Calculated properties

| crystal | space group | system | theory | remark | result |
|---|---|---|---|---|---|
| near-interfacial oxygen vacancy in the SiO2/Si(111) system | - | 3.8 Å deep in the a-SiO2 layer measured from interface 2, bonded to 2 Si | r2SCAN | one site in one model; one charge is only metastable; the same calculation in HSE06 missed its lab check | transition level above valence band of Si (+2/+1) -0.12 eV; transition level above valence band of Si (+2/0) -1.00 eV; transition level above valence band of Si (+1/0) -1.88 eV |
| bare Mo(110) slab | - | reaction [C5H13O2Si]* + Mo(CO)6 → [C5H13O2Si]Mo(CO)5* + CO at a full inhibitor layer of trimethoxy(propyl)silane (bound by Si(nPr)(OMe)3 → SiC5H13O2* + CH2O* + ½ H2; 2.0 per nm²), 1.54 nm² surface unit cell, gas-phase pressure of 10 Pa | transition-state theory on rev-vdW-DF2//r2SCAN+rVV10 | not checked against measurements; from a constrained structure, not a true saddle; the top may be a constrained point on the way into the layer; with estimated vibrations | Arrhenius activation energy of the reaction from the adsorbed state (250 °C) 0.91 eV; log10 of the rate constant of the reaction from the adsorbed state in s⁻¹ (250 °C) 2.0; log10 of the reverse rate constant in s⁻¹ (250 °C) -0.1; log10 of the reaction probability per collision (250 °C) -11.2 |
| the gas-phase dissociative ionization e⁻ + SiMe3(iPr) → SiMe3⁺ + iPr + 2 e⁻ | - | - | CCSD(T)//ωB97X-D3(BJ) | not checked against measurements | thermochemical threshold energy at 0 K 9.91 eV |
| Ca–Bi pair (neutral atoms, isolated) | - | lowest electronic state found, positive when Bi carries the partial positive charge | scalar-relativistic r2SCAN | - | dipole moment (0.7 Å apart) -1.99 D; dipole moment (0.8 Å apart) -2.08 D; dipole moment (0.9 Å apart) -2.07 D; dipole moment (1 Å apart) -4.30 D; dipole moment (1.1 Å apart) -5.15 D; dipole moment (1.2 Å apart) -5.63 D |
| hydroxylated α-Al2O3(0001) surface with 15.3 bridging OH groups per nm² | - | band of the bend of OH bonded to two Al (the 2nd highest in wavenumber of 4 such; 2 modes per cell) at the reacting site before the step O-H* + O-MoF5* → (O)2MoF4* + HF (earlier: MoF6 binds at O-H and loses F as HF), cell covering 1.4 square nanometres | r2SCAN+rVV10 | such values missed their lab check in r2SCAN+rVV10 | harmonic wavenumber of the band's lowest mode 858 cm-1; harmonic wavenumber of the band's highest mode 870 cm-1; harmonic wavenumber (as seen by a field normal to the surface) 861 cm-1; harmonic wavenumber (as seen by a field parallel to the surface) 867 cm-1 |
| gaseous CH3SiH2CH2SiH2 | - | - | ωB97M-V//ωB97X-D3(BJ) | not checked against measurements | adiabatic electron affinity 1.47 eV |
| a shorted capacitor of polar (Pca21) Hf0.5Zr0.5O2 (001) between W(110) electrodes | - | 8 cation planes thick, ordered alloy, bcc W strained to fit the film, abrupt single-domain model, polarization counted from cubic fluorite, with 1/2 O removed and 1/2 N added for each outermost cation at its top interface, at the top electrode | RPBE on r2SCAN+rVV10 geometries | the same calculation in r2SCAN+rVV10 missed its lab check; includes any change in the interface's bonding | change in the electron barrier on polarization switching (pointing away from the electrode minus toward it) 0.42 eV |
| aqueous Si(OCH2CH3)3-OCH2CH3 | - | before any attack on the bond shown by the dash | ωB97M-V/SMD//B3LYP-D4 | - | Si-O Wiberg bond order (bond to the leaving group) 0.75; intrinsic atomic orbital charge on the central Si 1.89 e; intrinsic atomic orbital charge on the leaving O -0.76 e; HOMO energy -10.407 eV; LUMO energy (may be a diffuse state) 1.136 eV |
| monoclinic hafnium oxide | #14 | H in an interstitial position, spin state with total moment 1 μB for defect charge 0 and 0 μB for defect charge -1 | HSE06 | one charge is never the lowest (negative U); such values missed their lab check | emission width at 0 K (electron capture at charge 0) 0.60 eV |
| amorphous InGaZnO4 of low density (4.75 g/cm³) | - | O atom (bonded to 2 In and 1 Zn; 3.77 Å from the defect) at an O vacancy (charge +2; the missing O was bonded to 1 In, 1 Ga and 1 Zn; nearest metals Ga at 2.1 Å, In at 2.5 Å, Zn at 2.5 Å, In at 3.3 Å and Ga at 3.4 Å) | LAK on r2SCAN geometries | such values missed their lab check; a learned potential made the glass | quadrupole coupling C_Q of ¹⁷O 4.48 MHz |
| a shorted capacitor of tetragonal (P4mm) PbTiO3 (001) between Pt(001) electrodes | - | 17 cation planes thick, ending in PbO, fcc Pt strained to fit the film, abrupt single-domain model, with Ca in place of all the outermost cations at its top interface, polarized toward the top interface | TASK on r2SCAN+rVV10 geometries | not checked against measurements; carriers spilled into the film in r2SCAN+rVV10, so barriers and fields reflect a pinned band edge, not the interface | out-of-plane electric field in the film (negative if it opposes the polarization) -5.1 MV/cm |
| Ti-doped m-HfO2 (P21/c), 6.25 cat% Ti | - | polar-phase (111) in-plane lattice, ε_∥ = -3%, this phase in its lowest-energy epitaxial orientation, single quasirandom Hf30Ti2O64 supercell | r2SCAN | not checked against measurements; the monoclinic phase is strongly distorted | calculated band gap (counting any defect levels) 3.70 eV |
| 3-layer stack of H-MoTe2 in AbA BcB CaC stacking | - | stacking sequence read from the bottom up, capital letters denote anions | rev-vdW-DF2 | not checked against measurements | lattice constant (fixed at the lone layer's) 3.523 Å; interlayer binding energy (per interface) 22.73 meV/Å²; electrostatic potential step (vacuum above minus below) -117.1 mV; out-of-plane 2D polarization (positive upward) -1.037 pC/m |
| CsCl-type RhAl(110) under a thin melt-quenched SiO2 layer deposited with about 4 extra O atoms per nm² | - | layer atom density 43 per nm², sample mean (N = 2), simulation cell area 100 Å² | r2SCAN | a learned potential made the layer | mean Al-O bond length between added atoms and the substrate 1.82 Å; mean Rh-O bond length between added atoms and the substrate 2.29 Å |
| gas-phase reaction ZnMe(SMe) → ZnMe + SMe | - | - | a collision-limit estimate on PBE0-D3(BJ) | not checked against measurements | log10 of an upper bound on the high-pressure rate constant in s⁻¹ (200 °C) -17.9; log10 of an upper bound on the high-pressure rate constant in s⁻¹ (300 °C) -11.7; log10 of an upper bound on the high-pressure rate constant in s⁻¹ (400 °C) -7.3 |
| N vacancy with added F near the interface of SiO2 on the polar faces of GaN | - | 1.3 Å inside GaN from interface 1, SiO2/GaN on the (0001) Ga face | HSE06 | one site in one model; the defect moves or rebonds away from this site; includes a wider rearrangement of the stack; not checked against measurements | binding energy (positive if bound) relative to a free F atom (charge 0 before and after) 4.57 eV; binding energy (positive if bound) relative to a free F atom (Fermi level at the CBM of GaN) 4.39 eV |